Computed values

Compound & Symmetry & System & Functional & Remark & Result \\
\hline
ZB indium monophosphide & - & $\mathrm{Sb_{In}}$, charge state +1, 1 unpaired electron, free-carrier scattering neglected, defect concentration 1 × 10²⁰ cm⁻³ & PBEsol (partly with r2SCAN force constants) + T-matrix and Boltzmann transport & the same calculation in r2SCAN missed its lab check on dopants that give free carriers; leaves out scattering by the defect's spin or reorientation; from a small supercell, whose images affect the defect strongly & mean phonon-defect scattering rate from the mass change alone (0.5 THz) 0.00023 ns⁻¹; mean phonon-defect scattering rate from the mass change alone (1 THz) 0.0059 ns⁻¹; mean phonon-defect scattering rate from the mass change alone (1.5 THz) 0.098 ns⁻¹; mean phonon-defect scattering rate from the mass change alone (2 THz) 0.43 ns⁻¹; mean phonon-defect scattering rate from the mass change alone (3 THz) 0.046 ns⁻¹ \\
5-layer MoS$_2$ with AbA BcB AbA BaB AbA stacking & - & stacking sequence read from the bottom up, capital letters denote anions & r2SCAN+rVV10 & - & spacing between the facing atomic planes of layers 1 and 2 (from the bottom) 3.098 Å; spacing between the facing atomic planes of layers 2 and 3 (from the bottom) 3.090 Å; spacing between the facing atomic planes of layers 3 and 4 (from the bottom) 3.111 Å; spacing between the facing atomic planes of layers 4 and 5 (from the bottom) 3.119 Å \\
an intermediate of the gas-phase oxidative addition Mo(CO)5 + HI → MoHI(CO)5 & - & singlet, with both the old and the new bonds & ωB97M-V//ωB97X-D3(BJ) & not checked against measurements & enthalpy at 298 K relative to the separated reactants -64.1 kJ/mol \\
Ru & P63/mmc & Ti migration by the vacancy mechanism, on Ru's site, paired with a vacancy of Ru & r²SCAN & - & Bader charge of Ti (at the transition state) 1.39 e; magnetic moment of Ti (at the transition state) 0.0 μB; relaxation volume (at the transition state) -0.5 Å³; shortest Ti-Ru distance (at the transition state) 2.36 Å \\